We ran DFT (r2SCAN) on oxygen vacancy with incorporated hydrogen near the interface between amorphous La2O3 and the amorphous SiO2 beneath it (1.6 Å into the a-SiO2 from interface 1) (remark: one site in one model; the defect moves or rebonds away from this site; the passivant doesn't stay bonded at the defect; binding against interstitial H probably comes from the glass's unlike sites, not an attraction; an unsure charge correction; its depth differs with its charge; not checked against measurements) and found that its Eb(H) referenced to H interstitial 3.5 Å inside a-SiO2, bound > 0, EF = midgap of a-La2O3 is 1.07 eV.